Calculated properties

Calculations on a Pd dopant on a Mg site in magnesium aluminium oxide spinel [No. 227] with DFT-r2SCAN yield a distance from the Pd atom to its nearest neighbour, O (charge +3) of 1.91 Å, a displacement of the Pd atom from the lattice site (charge +3) of 0.09 Å, a distance from the Pd atom to its nearest neighbour, O (charge +1) of 2.00 Å, a displacement of the Pd atom from the lattice site (charge +1) of 0.00 Å, a distance from the Pd atom to its nearest neighbour, O (charge 0) of 2.06 Å and a displacement of the Pd atom from the lattice site (charge 0) of 0.09 Å.
Calculations on a Pd dopant on a Ta site in LiNbO3-type lithium metatantalate with DFT-HSE06 yield a distance from the Pd atom to its nearest neighbour, O (charge -1) of 1.96 Å, a displacement of the Pd atom from the lattice site (charge -1) of 0.10 Å, a distance from the Pd atom to its nearest neighbour, O (charge -2) of 2.00 Å, a displacement of the Pd atom from the lattice site (charge -2) of 0.11 Å, a distance from the Pd atom to its nearest neighbour, O (charge -3) of 2.15 Å and a displacement of the Pd atom from the lattice site (charge -3) of 0.13 Å.
Calculations on a Pd dopant on a La site in rhombohedral lanthanum aluminium oxide [No. 167] with DD-RSH-CAM yield a distance from the Pd atom to its nearest neighbour, O (charge -2) of 2.35 Å, a displacement of the Pd atom from the lattice site (charge -2) of 0.36 Å, a distance from the Pd atom to its nearest neighbour, O (charge -3) of 2.68 Å and a displacement of the Pd atom from the lattice site (charge -3) of 0.03 Å.
Calculations on a Pd dopant on a Ti site in lead zirconate titanate 50/50 [No. 160] with DD-RSH-CAM yield a distance from the Pd atom to its nearest neighbour, O (charge -4) of 2.00 Å and a displacement of the Pd atom from the lattice site (charge -4) of 1.17 Å.
With DD-RSH-CAM, we obtain for a Pd dopant on a Si site in zircon (ZrSiO4) a distance from the Pd atom to its nearest neighbour, O (charge -1) of 1.86 Å, a displacement of the Pd atom from the lattice site (charge -1) of 0.46 Å, a distance from the Pd atom to its nearest neighbour, O (charge -2) of 1.87 Å, a displacement of the Pd atom from the lattice site (charge -2) of 0.69 Å, a distance from the Pd atom to its nearest neighbour, O (charge -3) of 1.96 Å and a displacement of the Pd atom from the lattice site (charge -3) of 0.81 Å.